Within r2SCAN, interstitial Li in diamond-cubic Ge (space group Fd-3m) (at the measured lattice, charge +1, Td symmetry, local vibrational mode: the only one, 3-fold degenerate) is found to have a share of the mode's kinetic energy (on the defect's Li) of 0.80, a share of the mode's kinetic energy (on a Ge 2.53 Å from the defect's Li, the highest in share of 3 such) of 0.04, a share of the mode's kinetic energy (on a Ge 2.53 Å from the defect's Li, the 2nd highest in share of 3 such) of 0.04, a share of the mode's kinetic energy (on a Ge 2.53 Å from the defect's Li, the 3rd highest in share of 3 such) of 0.04 and a share of the mode's kinetic energy (on a Ge 2.54 Å from the defect's Li) of 0.04. The oxygen-boron pair (O_N–B_Ga) in GaN (charge +1, Cs symmetry, local vibrational mode: the 5th highest of 10, mostly of atoms other than the defect's B and O, in a phonon gap) was studied in r2SCAN, where its share of the mode's kinetic energy (on an N 1.54 Å from the defect's B) equals 0.47, its share of the mode's kinetic energy (on an N 1.53 Å from the defect's B, the higher in share of 2 such) equals 0.25, its share of the mode's kinetic energy (on an N 1.53 Å from the defect's B, the lower in share of 2 such) equals 0.09 and its share of the mode's kinetic energy (on the defect's O) equals 0.03.